According to HSE06 (partly with r2SCAN force constants) + T-matrix and Boltzmann transport, a substitutional Ag impurity at the Ga site in ZB GaAs (charge -2, no free-carrier scattering, 1e20 defects/cm³) (remark: the same calculation in r2SCAN missed its lab check on dopants that give free carriers; the defect's scattering is probably a little low) has a mean phonon-defect scattering rate from the force-constant change alone (0.5 THz) of 0.028 ns⁻¹, a mean phonon-defect scattering rate from the force-constant change alone (1 THz) of 0.62 ns⁻¹, a mean phonon-defect scattering rate from the force-constant change alone (1.5 THz) of 13 ns⁻¹, a mean phonon-defect scattering rate from the force-constant change alone (2 THz) of 86 ns⁻¹, a mean phonon-defect scattering rate from the force-constant change alone (3 THz) of 55 ns⁻¹ and a mean phonon-defect scattering rate from the force-constant change alone (4 THz) of 2.1 ns⁻¹.